DFT results

Al3InPSb3 (R3m, No. 160) by MS2 (remark: doubtful: it includes the strain energy of another functional's geometry) -> ΔEf -0.2 eV per atom
intermetallic NiAu4Cu3 (Pmmm, No. 47) by DFT (PBEsol) -> ΔEf 0.0 eV per atom